- amorphous Ga-Zn oxide (Ga:Zn = 1:1), H atom (of a hydroxyl; nearest O at 0.983 and 1.71 Å; its O has Ga at 1.86 Å (which has 5 O), Zn at 1.94 Å (4 O)) at interstitial H (charge -1; as a hydroxyl; nearest metals Zn at 2.4 Å, Ga at 2.5 Å, Ga at 2.6 Å, Zn at 2.7 Å and Ga at 3.0 Å): DFT-r2SCAN (remark: such values missed their lab check, which had only other elements; a learned potential made the glass; metals trap two of the electrons; includes a lasting rearrangement of the glass) quadrupolar coupling C_Q(²H) 0.231 MHz, asymmetry parameter of the nuclear quadrupole interaction 0.06
- α-quartz germanium(IV) oxide (#152), Hf substitutional on Ge, charge 0, atom: O with 1 Ge at 1.73 Å and 1 Hf at 1.94 Å, 1.9 Å from the defect: DFT-r2SCAN ground-state Bader charge of O -1.25 e, defect-induced change in the Bader charge on oxygen 0.01 e
- MgZn7Se8 (F-43m), Re on Zn's site, an ordered alloy, on the 4b site with 4 Se neighbours at a mean 2.47 Å: DFT-HSE06 (remark: a charge may not be stable) most positive thermodynamically stable charge state 3 e
- monoclinic gallium sesquioxide, pair made of a Be substitutional on Ga and an O monovacancy, charge +1, on the O site with 3 Ga at 1.84 to 1.94 Å and the Ga site with 4 O at 1.84 to 1.87 Å, atom: Ga with 5 O at 1.89 to 2.02 Å, 2.2 Å from the defect: r2SCAN ΔSCF (remark: such values missed their lab check, which had only other elements) Ga 2p binding energy shift with respect to the corresponding site in the pristine bulk 0.86 eV, Ga 2p core-level binding energy shift relative to the average over Ga sites in the perfect crystal 0.82 eV, Ga 2p BE shift due to initial-state effects, relative to the same lattice site in the pristine bulk 0.93 eV, final-state contribution to the Ga 2p core-level shift relative to the same site in the perfect crystal -0.07 eV
- interstitial Ir atom in amorphous hydrogenated silicon carbonitride, a-SiCN:H, containing 21 at.% H, charge 0, mean over cells: HSE06 on r2SCAN geometries (remark: not checked against measurements; the glass is a bond-switching model; charge or spin leaves the guest in some cells; the guest binds to a flaw of the glass in some cells; the glass settles at the lowest site, which raises the barrier; a lower path may be missing) migration barrier over 10 Å from the lowest-energy site 5.15 eV
- α-cristobalite SiO2(101) with 4.9 single silanols per nm², band of the Si-O stretch of OH bonded to Hf and Si (mixed with the bend of OH bonded to Si; motion of the slab's own bonds; 2 modes per cell) at the reacting site after the step O-HfCl3* + H2 → O-HfHCl2* + HCl (earlier: HfCl4 binds at O-H and loses Cl as HCl), 1.6 nm² cell: r2SCAN+rVV10 (remark: the product may have lower forms; less sure, as it couples to atoms that were held) portion of the band attributable to the stated motion 34 %
- α-aluminum(III) oxide, Mo substitutional on Al, net spin 1 μB at charge +2 and 2 μB at charge +1: DD-r2SCAN (remark: such values missed their lab check) vertical emission energy for recombination of a conduction band electron with the defect in charge state +2 5.87 eV, E_abs for electron photoemission to the conduction band from q = +1 (vertical) 8.42 eV, Eem^vert (h⁺ capture, initial q = +1) 1.73 eV, vertical photoionization energy for hole emission from charge state +2 4.28 eV
- Hf₀.₅Zr₀.₅O₂ on Si(001) with an interfacial SiO₂ layer, Si atom (bonded to 4 Si at 2.34 to 2.35 Å; 2.7 Å from the defect's centre; 7.1 Å into the Si from the Si/SiO2 interface at the channel's lower face) at interstitial H (charge -1; 7.4 Å into the Si from the Si/SiO2 interface at the channel's lower face) in a stack: HSE06 ΔSCF (remark: atoms' shifts narrowly missed their lab check; one small model of the interface; the frozen core made Si's shifts 12% too large in test molecules) ΔEB(Si 2p) relative to the same atom in the defect-free system -0.49 eV
- MgF₂(110) surface, ligand transfer F* + Si(CH3)3(NMe2) → NMe2* + SiF(CH3)3, which hands NMe2 to a top Mg atom (originally bonded to 5 F), 1.58 nm² cell: r2SCAN+rVV10 (remark: not checked against measurements) reactant adsorption energy before reaction (negative means binding) -1.37 eV, ΔE_rxn (separated reactants → separated products) 1.38 eV, reaction energy from the separated reactants to the adsorbed products, before desorption 0.39 eV, desorption energy of the gaseous reaction product 0.99 eV
- hydroxylated anatase TiO₂(001) with 4.7 terminal OH/nm², reaction O-H* + O-TiBr3* → (O)2TiBr2* + HBr (later ligand exchange; following O-H* + TiBr4 → O-TiBr3* + HBr; the grafted Ti is bonded to one O and one OH of the surface), 1.28 nm² cell: r2SCAN+rVV10 (remark: this method missed its lab check on barriers) forward reaction barrier, Ea,fwd 0.50 eV, energy barrier of the reverse surface reaction, from adsorbed products 0.30 eV
- β-Si₃N₄(0001) with surface densities of 6.0 nm⁻² for NH₂ and 6.0 nm⁻² for NH, band of the N-H stretch of NH bonded to two Si (one mode per cell) at the reacting site before the step N-HfCl(NH2)2* + NH3 → N-Hf(NH2)3* + HCl (earlier: HfCl4 binds at N-H and loses Cl as HCl, then NH3 replaces the grafted group's Cl with NH2, releasing HCl (twice)), 1.5 nm² cell: rev-vdW-DF2 (remark: such values missed their lab check in r2SCAN+rVV10) band position (harmonic approximation) 3331 1/cm
- Ir(C2H4)2Cp adsorbed on Si-terminated IrSi(011) (axes b < a < c): rev-vdW-DF2 (remark: this method missed its lab check on binding energies) Gibbs adsorption energy within the harmonic approximation at 200 °C and 10 Pa -0.23 eV, Gibbs adsorption energy within the harmonic approximation at 300 °C and 10 Pa 0.10 eV, Gibbs adsorption energy within the harmonic approximation at 400 °C and 10 Pa 0.42 eV
- hexagonal elemental ruthenium (#194), Sb substituting for Ru at the basal ⟨a⟩ edge dislocation, Burgers vector 1/3⟨11-20⟩, line along ⟨1-100⟩, glide plane (0001), one defect per 9.3 Å of line: RPBE on PBEsol geometries (remark: the same calculation in r2SCAN missed its lab check in other metals) defect–dislocation binding energy, positive for attraction 1.98 eV
- La₂Hf₂O₇ glass, reaction Hf-O + HF → Hf-F + H-O of one molecule with one Hf-O bond, at one 2.27 Å bond picked for a low transition state, with the attacked Hf bonded to 6 O, and the leaving O to 2 Hf and 2 La at angles of 90°, 97° and 171° to the bond, before the molecule comes: r2SCAN+rVV10 (remark: a learned potential made the glass) partial charge of the attacked hafnium from Bader analysis 2.55 e, leaving O Bader charge -1.36 e
- 2×1 reconstruction of clean Si₀.₂₅Ge₀.₇₅(001), gain peak (mostly the Si-H stretch of SiH3 bonded to Si) in the infrared difference spectrum (after less before, reacting groups only, field normal to the surface, 20 cm-1 line width) of the step SiH4(g) → SiH3* + H* (at the two atoms of one dimer (bare Si and bare Si)), 2.5 nm² cell: r2SCAN+rVV10 (remark: not checked against measurements; the product may have lower forms) height-matched single-line IR intensity gained per simulation cell 24 km/mol
- the reaction O2* → 2 O* on Rh(111) precovered with 9.9 O per nm², 1.01 nm² cell: harmonic transition-state theory on rev-vdW-DF2 (remark: this method missed its lab check on clean surfaces' barriers; the layer rearranges into a higher form than its reference, and a lower one may exist; the search may have missed a lower arrangement of the layer) log10 of the reverse rate constant in s⁻¹ at 300 °C, per site at unit coverages -5.9
- pristine TiN (100) facet, surface Ti atom (bonded to 5 N, and to Cl of the adsorbate; level with the adsorbate-free surface's top heavy atom; one of 2 alike) beside the adsorbed product of the step TiCl4 → TiCl3* + Cl*, coverage 0.86 per nm²: r2SCAN ΔSCF on r2SCAN+rVV10 geometries (remark: its lab check passed, but had no case like this; not fully relaxed in its magnetic state; the product may have lower forms) ΔBE(Ti 2p3/2) vs. the substrate peak 0.05 eV, initial-state term of ΔEB(Ti 2p3/2) relative to the substrate line 0.21 eV, final-state component of the Ti 2p3/2 CLS (referenced to the substrate line) -0.16 eV
- polar orthorhombic (Pca21) HfO2 with Sn on 6.25% of the cation sites, (001) film at 0% biaxial strain, one quasi-random Hf30Sn2O64 cell: r2SCAN+rVV10 (remark: not checked against measurements) a 5.235 Å, lattice parameter b 5.015 Å, unit-cell edge c 5.046 Å
- gallium monophosphide, Ga-on-P antisite, charge 0, spin 1, about C3v symmetry, nucleus: Ga with 4 P at 2.36 to 2.37 Å, 5.96 Å from the atom with the most spin, mean of 6 alike: r2SCAN on HSE06 geometries (remark: the ground state is unsure; the isotropic part lacks core polarization; in a test radical the isotropic part was over 25% off the all-electron value) ⁶⁹Ga isotropic hyperfine coupling 18.0 MHz, ⁶⁹Ga anisotropic hyperfine parameter b (A∥ = a + 2b) 3.13 MHz
- amorphous indium gallium zinc oxide with an atomic ratio of In:Ga:Zn = 1:4:1, Ga atom (bonded to 4 O; 2.89 Å from the defect) at an O vacancy holding one H (charge +1; as H on metal; the missing O was bonded to 2 Ga and 1 Zn; nearest metals Ga at 1.7 Å, Ga at 2.2 Å, Zn at 2.7 Å, Ga at 2.9 Å and Ga at 3.5 Å): DFT-r2SCAN (remark: such values missed their lab check; a learned potential made the glass) C_Q(⁷¹Ga) -17.2 MHz, asymmetry parameter of the nuclear quadrupole interaction 0.10
- 0.25 ML O(fcc)/Ir(111)-(2×2), Si atom (bonded to F and 3 C) of intact adsorbed SiMe3F, coverage 0.98 per nm²: PBEsol ΔSCF on r2SCAN+rVV10 geometries (remark: not checked against measurements; the hole is probably overscreened in this small cell) core-level Si 2p3/2 binding-energy shift (relative to Si bonded to F and 3 C in gaseous SiMe3F, after adding the adsorbate-free surface's work function) -0.33 eV
- triclinic ordered GeSe₀.₂₅S₀.₇₅ (#2), vanadium substitutional on Ge, an ordered alloy, on the 2i site with 3 S neighbours at a mean 2.44 Å: r2SCAN+rVV10 unpaired electron number in the q = +1 state 2, unpaired electron number in the q = 0 state 3, V local moment for q = +1 (PAW sphere) 2.01 μ_B, V local moment for q = 0 (PAW sphere) 2.49 μ_B
- HfO₂(-111) (monoclinic), bare then modified, O ⟶ 2 F at 0.8 nm⁻², recoil ejection of HfF from the surface, kick along the outward normal to the group HfF as a whole with ligands that it shared with its neighbours, which has 6 Hf-O and 2 F-Hf bonds to the surface and whose Hf lies 1.59 Å below the highest atom, 1.31 nm² cell at 0 K: RPBE on r2SCAN geometries (remark: not checked against measurements) frozen-geometry removal energy E_rem of neutral HfF 17.39 eV
- one argon atom introduced into the amorphous Ta₂N structure, mean over cells, without zero-point energy: PBEsol on rescaled r2SCAN geometries (remark: not checked against measurements; the glass itself settled at a site, which makes this unsure; the chain of hops may not join up in DFT; a most stable site has a host atom moved to another place, and a lower one may have been missed; leaves out a cell with no converged saddle; for H in metallic glasses such barriers are mostly above the measured ones; a learned potential made the glass) diffusion barrier 5.02 eV
- the reaction CH3N(CH3)CH(O)CHN(CH3)CH3* → CH3N(CH2)CHCH(O)N(CH3)CH3* + H* on Co(0001): harmonic transition-state theory on optB88-vdW//rev-vdW-DF2 (remark: the same calculation in rev-vdW-DF2 missed its lab check on barriers) base-10 logarithm of the forward reaction rate constant in s⁻¹ at 200 °C 5.1, base-10 logarithm of the forward reaction rate constant in s⁻¹ at 300 °C 6.4, base-10 logarithm of the forward reaction rate constant in s⁻¹ at 400 °C 7.4, log10 of the reverse rate constant in s⁻¹ at 300 °C, per site at unit coverages 4.6
- C54-type TiSi₂(001), clean and reconstructed, after S adsorption at 5.1 nm⁻², 1.57 nm² cell: r2SCAN+rVV10 (remark: a rebuilt layer, which a real surface needn't reach; from a provisional projection) avg. ICOHP of intact Ti–Si/Ti–Ti back bonds, before modification, surface Ti binding 2 added S -1.90 eV, mean back-bond ICOHP after the modification step for surface titanium bearing 2 added S (intact bonds to silicon and titanium only) -1.63 eV
- cubic zirconium(III) nitride(210) slab (#225), 15.4 Å slab, relaxed in the 1×1 cell, cut between atomic planes 1.03 Å apart, with Zr and N outermost on both sides, for the Zr atom 1.08 Å below the outermost atom: DFT-r2SCAN (remark: r2SCAN probably overstates the clean faces' magnetism) atomic displacement along the outward surface normal from the bulk-truncated position -0.09 Å, in-plane displacement from the bulk position 0.08 Å, q_Bader 1.83 e, nearest Zr–N separation 2.155 Å
- near-interface V_Si for HfO₂/SiO₂ on Si₀.₇₅Ge₀.₂₅(001) with the in-plane lattice constant of Si, 3.1 Å into the Si0.75Ge0.25 from interface 4, the lower (001) face of Si0.75Ge0.25 against SiO2, at a site bonded to 2 Ge + 2 Si: DFT-HSE06 (remark: one site in one model; not converged with the cell's size; this method missed its lab check) defect transition level above the valence band of Si₀.₇₅Ge₀.₂₅ for charge -1 → -2, without lattice relaxation after the transition 0.85 eV, ionic relaxation energy in charge state -2 after a vertical transition from charge state -1 0.18 eV, defect transition level above the valence band of Si₀.₇₅Ge₀.₂₅ for charge -2 → -1, without lattice relaxation after the transition 0.32 eV, ionic relaxation energy in charge state -1 after a vertical transition from charge state -2 0.35 eV, mass-weighted displacement ΔQ between charge states -1 and -2 6.1 amu^½ Å
- substitutional Hf_Si near the interface of HfO₂ with an Si(001) substrate, 1.3 Å into the Si from interface 2, the lower (001) face of Si against HfO2, at a site bonded to 4 Si: DFT-r2SCAN (remark: one site in one model; shallow levels aren't counted; includes a wider rearrangement of the stack; its depth differs with its charge) ground-state charge state in the p-type limit (EF at the Si VBM) 2 e, charge state of lowest formation energy at the Si conduction band minimum 0.00 e
- the reaction AlH3(N(CH3)3)* → AlH2(N(CH3)3)* + H* on Al/Rh-terminated RhAl(110) precovered with 3.0 CH2CHCH2 per nm², 1.01 nm² cell: r2SCAN+rVV10//rev-vdW-DF2 (remark: the same calculation in rev-vdW-DF2 missed its lab check on clean surfaces' barriers) forward activation barrier from the adsorbed reactant 0.22 eV, ETS − E(gas-phase reactant) -2.54 eV, ETS(covered) − ETS(clean), both relative to the gas phase 1.01 eV
- intermediate of the gas-phase silylation Rh(EtCp)(cod) + SiH4 → Rh(SiH3)(cod) + EtCpH, singlet, whose only reacting bonds are the old Rh-C and the new Rh-Si; EtCpH: 1-ethylcyclopentadiene, cod: 1,5-cyclooctadiene: ωB97X-D3(BJ) rhodium–carbon distance for the bond that the reaction cleaves 2.19 Å, Mayer bond order (MBO) of the Rh–C bond cleaved during the reaction 1.80, hydrogen–silicon distance for the bond that the reaction cleaves 2.14 Å, Mayer bond order (MBO) of the H–Si bond cleaved during the reaction 0.20, r_Rh–Si (bond formed during the reaction) 2.29 Å, MBO of the Rh–Si bond that forms in the reaction 0.85
- amorphous In-Zn-O with In:Zn = 1:1, O atom (bonded to 3 In and 1 Zn; 2.98 Å from the defect) at interstitial H (charge +1; as a hydroxyl; nearest metals Zn at 2.2 Å, In at 2.6 Å, In at 2.7 Å, In at 2.7 Å and In at 2.9 Å): DFT-r2SCAN (remark: not checked against measurements; a learned potential made the glass; without the cell's charged background, about 0.2 eV higher per unit of positive charge; with the core hole its sign may differ) O 1s BE shift (initial state only) vs. mean O BE of the defect-free film 0.20 eV, initial-state ΔBE(O 1s) vs. the same atom without the defect -0.14 eV